FePd6In (P4/mmm)
functional: DFT (r2SCAN)
cell volume per atom: 15.2 Å^3/atom